{"formula": "zinc tin fluoride (Zn3SnF8)", "sg": "Cm", "xc": "r2SCAN meta-GGA", "splitting of the top two valence bands [eV]": 0.72}